crystal	space group	method	result
orthorhombic MnSi2Sm	Cmcm	r²SCAN	ρλ product along the least favorable axis 61.0 ×10⁻¹⁶ Ω m²
orthorhombic Al9La3Pt2	Immm	r²SCAN	ΔEf -0.7 eV/atom
Sc2TaAl9	P4/mmm	r²SCAN	magnitude of the Ta quadrupole coupling constant 595 MHz; highest ν_NQR(Ta) 127 MHz
monoclinic La3Sn2Zn4	C2/m	r²SCAN	CIELAB lightness L* 76; CIELAB a* (+ red, − green) 0.00; CIE b* 6; chroma in the CIE L*a*b* colour space 6
low-temperature Ge3Ru2	-	r²SCAN with spin–orbit coupling	SOC-induced valence-band spin splitting 0.00 meV; valence-band spin-splitting strength αv 0.00 eV Å; conduction-band spin splitting 0.00 meV; conduction-band spin-splitting coefficient α 0.00 eV Å
rhombohedral In2NbS6Ta2	R32	r²SCAN	In 5s projected DOS at the Fermi level (states/eV per In atom) 0.020; In 5p projected DOS at the Fermi level (states/eV per In atom) 0.052; Ta 5d projected DOS at the Fermi level (states/eV per Ta atom) 0.65; Nb 4d projected DOS at the Fermi level (states/eV per Nb atom) 0.76; S 3p projected DOS at the Fermi level (states/eV per S atom) 0.068
tetragonal ClI2K7O2	I4/mmm	HSE06	theoretical min. direct gap 2.45 eV; theoretical energy gap including spin-orbit interaction 2.44 eV; theoretical direct gap Eg,dir with spin-orbit coupling included 2.44 eV
triclinic C20H22MnN12O4	P-1	r²SCAN+rVV10	O–H nearest-neighbor distance 0.98 Å; C–H nearest-neighbor distance 1.08 Å; shortest N–N distance 1.31 Å; C–N nearest-neighbor distance 1.32 Å; shortest C–C distance 1.36 Å; Mn–O nearest-neighbor distance 2.16 Å